Crystal & Symmetry & Case & Functional & Remark & Result \\
\hline
monoclinic HfO2 & P21/c & N on O's site next to interstitial Li, charge -1, spin 1/2, on the O site with 4 Hf at a mean 2.20 Å, about C1 symmetry, nucleus: O with 4 Hf at 2.10 to 2.27 Å, 2.22 Å from the atom with the most spin & PBEsol on HSE06 geometries & this charge is never the stable one & ¹⁷O isotropic hyperfine coupling constant -4.62 MHz; anisotropic ¹⁷O hyperfine coupling constant b (A∥ = a + 2b) -6.89 MHz; spin-up minus spin-down electron count in the atom's Voronoi cell 0.073 electrons \\
monoclinic ZrO2 & P21/c & Cl on O's site next to N on O's site, charge -1, spin 1/2, on the O site with 4 Zr at a mean 2.21 Å and the O site with 3 Zr at a mean 2.09 Å, about C1 symmetry, nucleus: O with 4 Zr at 2.15 to 2.28 Å, 3.75 Å from the atom with the most spin & PBEsol on HSE06 geometries & - & ¹⁷O isotropic hyperfine coupling constant 0.07 MHz; anisotropic ¹⁷O hyperfine coupling constant b (A∥ = a + 2b) -2.54 MHz; spin-up minus spin-down electron count in the atom's Voronoi cell 0.024 electrons \\
α-aluminum oxide & #167 & substitutional technetium impurity at the aluminum site (TcAl), charge -1, spin 1/2, about C3 symmetry, nucleus: O with 3 Al at 1.81 to 1.98 Å and 1 Tc at 2.10 Å, 2.1 Å from the atom with the most spin, mean of 3 alike & PBEsol on HSE06 geometries & - & ¹⁷O isotropic hyperfine coupling constant -0.80 MHz; anisotropic ¹⁷O hyperfine coupling constant b (A∥ = a + 2b) -3.57 MHz; ¹⁷O quadrupole coupling constant 2.34 MHz; spin-up minus spin-down electron count in the atom's Voronoi cell 0.026 electrons \\